r2SCAN+rVV10 predicts that Sc3SbTe3 (I4132) has an E_f of -1.34 eV per atom.